Simulation summary

Calculations on an isolated sheet of Bi2Sb2Se3TeS2 (Pm) (1 layer) with MACE-MPA-0+D3(BJ) (machine-learned potential) yield a cleavage energy E_cl of 0.4 J/m². Calculations on a slab cut parallel to the (100) plane of WTa (about 11 Å thick) with GGA-PBEsol yield a work function φ of 4.1 eV. With DFT-LDA, we obtain for the neutral point defect Vac_Mo in MoWN2 (Pmm2) (32-atom cell, from the pure elements) an E_form of -0.9 eV. Calculations on the neutral point defect Vac_Hf in HfTiCN (R3m) (64-atom cell, from the pure elements) with r²SCAN (remark: doubtful) yield an E_form of 5.1 eV.